First-principles data

Crystal & Symmetry & System & Method & Remark & Result \\
\hline
ZrAu3 & Pmmn & +3% biaxial strain in the (010) plane & rev-vdW-DF2 & - & mean density of states in a window of roughly ±0.2 eV centred on E_F 0.545 states/eV per atom \\
Ag₄TeO₄S & P2₁3 & at a pressure of 5 GPa & DFT (r2SCAN) & - & cell volume per atom 15.3 A^3/atom \\
Co₃CuTi₂ & P3m1 & at a pressure of 4.5 GPa & GAM & - & theoretical E_g 0.00 eV \\
HfReIr₂Co₂Al₂ & P-4m2 & - & WC & - & mean density of states in a window of roughly ±0.2 eV centred on E_F 0.843 states/eV per atom \\
Y₂CuGe₆ & Amm2 & uniaxial [010] strain of -2% & PET-OMat-S (machine-learned potential) & - & cell volume per atom 19.6 A^3/atom \\
IrNiAg₃Pt₂ & Cm & - & SevenNet-l3i5 (machine-learned potential) & - & compression modulus 146 GPa \\
cesium sodium scandium chloride double perovskite & - & +2% (001) biaxial strain, out-of-plane dimension fixed & hybrid DFT (HSE06) & doubtful & hole conductivity effective mass (directional harmonic mean) 1.927 mₑ \\
Ga₂AlN₂P & Imm2 & biaxially strained by +1% in the (010) plane & DFT-PBEsol & - & median optical excitation energy 5.482 eV; elastic strain energy 2.289 meV per atom; mean in-plane normal stress in the tension-positive convention 2.734 GPa \\
2H-tungsten(IV) sulfide & - & under +1.2% shear between [11-20] and [1-100] & HSE06+D3 & - & mean distance to the closest neighbouring atom 2.386 Å; shortest W–neighbor distance in the first coordination shell 2.386 Å; d_max from W to its first coordination shell 2.396 Å \\
Cr4NiGaC2 & P-6m2 & -0.75% uniaxial strain along [11-20] & DFT (r2SCAN) & - & cell volume per atom 10.5 A^3/atom \\
VPt₂Se₅Te & P3m1 & - & r2SCAN+rVV10 & - & compression modulus 43 GPa \\
Pb2ZrTiO6 & Fm-3m & - & DFT-PBEsol & - & single-crystal elastic constant C44 2.53 GPa; isotropic Poisson ratio (VRH) 0.436 \\
GdPdSn2 & P4/nmm & - & DFT (r2SCAN) & - & formation energy from the elements -0.66 eV/atom \\
Ti₃ReSe₈ & P-3m1 & - & r2SCAN+rVV10 & - & mean density of states in a window of roughly ±0.4 eV centred on E_F 0.439 states/eV per atom; spin polarisation near the Fermi level 27.59 %; maximum local spin moment 0.861 μ_B \\
Pb3O4 & Pbam & -1% biaxial strain in the (001) plane & hybrid DFT (HSE06) & - & conduction-band effective mass 0.47 mₑ \\
TaIr & Pm-3m & - & hybrid DFT (HSE06) & - & theoretical E_g 0.00 eV \\